Calculated properties

When the reaction O-Sn(iPr)(NMe2)2* + H2O → O-Sn(iPr)(NMe2)(OH)* + HNMe2 (co-reactant's ligand exchange; following O-H* + Sn(iPr)(NMe2)3 → O-Sn(iPr)(NMe2)2* + HNMe2; the grafted Sn is bonded to one O of the surface) on α-cristobalite SiO2(101) with 4.9 single silanols per nm² (1.63 nm² cell) is calculated with HSE06-D3(BJ)//r²SCAN+rVV10 with a ωB97M-V cluster correction (remark: not checked against measurements), the pre-reaction adsorption energy (negative = energetically favorable) is -0.66 eV, the final-state energy with the by-product desorbed, referenced to the isolated reactants is -0.12 eV, the relative energy of the adsorbed product state before desorption (separated reactants = 0) is -0.71 eV and the desorption energy of the gas-phase product is 0.58 eV.
When the reaction Si-N-H* + AlCl3 → Si-N-AlCl2* + HCl (next cycle's ligand exchange; following N-H* + SiCl4 → N-SiCl3* + HCl and then N-SiCl3* + NH3 → N-SiCl2(NH2)* + HCl and then N-SiCl2(NH2)* + NH3 → N-SiCl(NH2)2* + HCl and then N-SiCl(NH2)2* + NH3 → N-Si(NH2)3* + HCl; the grafted Si is bonded to one NH of the surface) on NH2/NH-terminated β-Si3N4(0001) (6.0 and 6.0 nm⁻², respectively) (1.50 nm² surface cell) is calculated with HSE06-D3(BJ)//r²SCAN+rVV10 with a CCSD(T) cluster correction (remark: not checked against measurements), the pre-reaction adsorption energy (negative = energetically favorable) is -2.52 eV, the final-state energy with the by-product desorbed, referenced to the isolated reactants is -1.47 eV, the relative energy of the adsorbed product state before desorption (separated reactants = 0) is -1.73 eV and the desorption energy of the gas-phase product is 0.25 eV.
We ran rev-vdW-DF2//r²SCAN+rVV10 on the reaction O-H* + Sn(NMe2)4 → O-Sn(NMe2)3* + HNMe2 (first ligand exchange) on Si(100)-2×1 covered by OH and H (one each per dimer), same-side OH arrangement along the dimer row (surface cell area 1.18 nm²) (remark: not checked against measurements) and found that its ΔE_ads before reaction (negative if bound) is -1.20 eV, its energy change on going from the separated reactants to the separated products is -1.25 eV, its energy change from separated reactants to products still adsorbed on the surface is -1.72 eV and its desorption energy of the gaseous product is 0.47 eV.
We ran ωB97M-V//r²SCAN+rVV10 on the ligand transfer F* + AlCl3 → Cl* + AlFCl2, which hands Cl to a top Al atom (originally bonded to 2 O and 2 F) on amorphous Al2O3 with 7.2 F per nm² (1.11 nm² cell) (remark: not checked against measurements; one patch of a glass that a learned potential made; the surface is metastable, as it has a lower form) and found that its adsorption energy of the reactant in the initial state, negative when bound is -1.97 eV, its energy change of reaction, separated reactants to products after desorption is -0.02 eV, its reaction energy with products still adsorbed, relative to the separated reactants is -1.79 eV and its product desorption energy is 1.77 eV.
We ran RPBE//r²SCAN+rVV10 on the reaction Si2Cl6(g) + H* → SiCl3* + SiHCl3(g) (exchange with a surface group; the two bonds swap partners) at a surface Ge atom on H-terminated Ge(110) (surface cell area 1.36 nm²) (remark: not checked against measurements) and found that its ΔE_ads before reaction (negative if bound) is 0.21 eV, its energy change on going from the separated reactants to the separated products is 0.06 eV, its energy change from separated reactants to products still adsorbed on the surface is 0.28 eV and its desorption energy of the gaseous product is -0.22 eV.